{"compound": "cubic In2ZnS4", "method": "PBEsol", "orientationally averaged effective hole mass (harmonic average) [m₀]": 0.910}
{"compound": "Zr2PbBaO6", "space_group": "#123", "method": "PBE", "remark": "doubtful", "orientationally averaged effective hole mass (harmonic average) [m₀]": 1.445}
{"compound": "alpha-Hg2MoO4", "space_group": "C2/c", "method": "r²SCAN+rVV10", "orientationally averaged effective hole mass (harmonic average) [m₀]": 0.558}
{"compound": "ordered In0.5Al0.5N", "space_group": "#160", "method": "LDA", "orientationally averaged effective hole mass (harmonic average) [m₀]": 0.344}
{"compound": "GaCu2ScO4", "space_group": "#12", "method": "PBEsol", "remark": "doubtful", "orientationally averaged effective hole mass (harmonic average) [m₀]": 4.073}
{"compound": "TiSiO4", "space_group": "P21", "method": "r²SCAN", "remark": "doubtful", "orientationally averaged effective hole mass (harmonic average) [m₀]": 1.795}
{"compound": "GeBi2Te4", "system": "two-dimensional (2D) nanosheet", "method": "PBEsol", "orientationally averaged effective hole mass (harmonic average) [m₀]": 0.601}
{"compound": "Ga2YLaO6", "space_group": "#123", "system": "pressurized to 3 GPa", "method": "rSCAN", "orientationally averaged effective hole mass (harmonic average) [m₀]": 0.884}
{"compound": "Al3P2As", "space_group": "#156", "method": "PBEsol", "orientationally averaged effective hole mass (harmonic average) [m₀]": 0.307, "shear modulus (VRH average) [GPa]": 43.61, "modulus of elasticity (Hill average) [GPa]": 111.1, "elastic tensor component C11 [GPa]": 148.6, "elastic tensor component C12 [GPa]": 52.98}
{"compound": "ScCl3", "space_group": "#148", "system": "biaxial ε∥ = +1.5%, (0001) plane", "method": "PBE+D3(BJ)", "orientationally averaged effective hole mass (harmonic average) [m₀]": 1.494, "strain energy Es [meV atom⁻¹]": 2.043, "mean biaxial stress (tension positive) [GPa]": 0.828}
{"compound": "SnGe2O6", "space_group": "#5", "system": "biaxial ε∥ = -2%, (010) plane", "method": "LDA", "remark": "doubtful: it relaxed to a cell whose proportions differ from the given one's by over 8%", "orientationally averaged effective hole mass (harmonic average) [m₀]": 1.944, "strain energy Es [meV atom⁻¹]": 2.892, "mean biaxial stress (tension positive) [GPa]": -1.790}
{"compound": "ordered AlAs0.5Sb0.5", "space_group": "#156", "method": "r²SCAN+D4", "orientationally averaged effective hole mass (harmonic average) [m₀]": 0.266}